Calculated properties

An N vacancy (charge -1; 0.6 Å into the GaN from the interface; nearest its centre are Ga at 1.8 Å, Ga at 1.8 Å and Ga at 1.9 Å) in a stack of SiO₂-on-GaN heterostructure with (1-100) substrate orientation was studied in PBEsol on HSE06 geometries (remark: atoms' shifts narrowly missed their lab check; one small model of the interface), where its defect-induced ΔEB(N 1s) (initial state, one atom 3.3 Å from the defect center, higher of 2 distinct values there) equals -0.62 eV, its defect-induced Si 2p core-level binding-energy shift without final-state effects, for an individual atom 3.3 Å from the defect centre equals -0.45 eV, its defect-induced O 1s core-level binding-energy shift without final-state effects, for an individual atom 3.4 Å from the defect centre equals -0.58 eV and its defect-induced N 1s core-level binding-energy shift without final-state effects, for an individual atom 3.4 Å from the defect centre equals -0.71 eV.
Within PBEsol on HSE06 geometries, an N vacancy (charge +3; 3.3 Å into the Al0.25Ga0.75N from the interface at the N face (000-1) of Al0.25Ga0.75N; nearest its centre are Al at 2.2 Å, Ga at 2.3 Å and Ga at 2.3 Å) in a stack of Si₃N₄/Al₀.₂₅Ga₀.₇₅N system (polar Al₀.₂₅Ga₀.₇₅N orientations) (remark: atoms' shifts narrowly missed their lab check; one small model of the interface) is found to have a defect-induced ΔEB(N 1s) (initial state, one atom 3.3 Å from the defect center, higher of 2 distinct values there) of 0.87 eV, a defect-induced Ga 2p core-level binding-energy shift without final-state effects, for an individual atom 3.3 Å from the defect centre of 0.97 eV and a defect-induced N 1s core-level binding-energy shift without final-state effects, for an individual atom 3.4 Å from the defect centre of 0.86 eV.